Simulation summary

## ZnCd3O4 [P-43m]
WC results
elastic-constant Debye temperature TD: 227.0 K